SiO₂(101) (α-cristobalite, 4.9 single silanols/nm²), band of the O-H stretch of OH bonded to La (one mode per cell) at the reacting site after the step La-O-H* + HfCl4 → La-O-HfCl3* + HCl (earlier: LaCp3 binds at O-H and loses Cp as CpH, then H2O replaces the grafted group's Cp with OH, releasing CpH (twice)), supercell cross-section 1.6 nm² / r2SCAN+rVV10 (remark: the product may have lower forms) / bond length averaged over the stretching bonds: 0.958 Å / axial component of the bond's Cartesian interatomic force constant: 51.2 eV/Å²